Calculated properties

| Compound | Symmetry | Theory | Formation energy [eV/atom] |
|---|---|---|---|
| Ca12P6N | R-3 | r2SCAN+rVV10 | -1.15 |
| Rb2CdGeBr6 | R-3 | r2SCAN+rVV10 | -1.29 |
| La-Ni-Bi compound La3Ni3Bi | P63/m | r2SCAN | -0.56 |
| La2Sc2O (lanthanum scandium oxide) | P4/mmm | r2SCAN | -1.28 |
| Cs2CaThS4 (cesium calcium thorium sulfide) | P2/m | r2SCAN+rVV10 | -2.08 |
| Au-Zn-Al compound Au5Zn4Al | P4/mmm | r2SCAN | -0.24 |
| Na2TlPuBr6 (sodium thallium plutonium bromide) | R3 | r2SCAN+rVV10 | -1.65 |
| Li2ScPaS4 (lithium scandium protactinium sulfide) | P2/m | r2SCAN | -1.84 |
| MgMn2O4 (magnesium manganite) | P21 | r2SCAN+U | -2.29 |
| Pd-Bi compound Pd2Bi5 | C2/c | r2SCAN+rVV10 | -0.11 |
| Y2Pd3P | Fmmm | r2SCAN | -1.03 |
| Ru-Rh-Ga compound RuRh2Ga3 | P4/mmm | r2SCAN | -0.63 |
| AgInPoSe | I212121 | r2SCAN+rVV10 | -0.30 |
| V3Mn | R-3m | r2SCAN | -0.07 |
| La-Y-Al compound LaY3Al8 | P3m1 | r2SCAN | -0.54 |
| KHgCdCl5 (potassium mercury cadmium chloride) | C2/c | r2SCAN+rVV10 | -1.40 |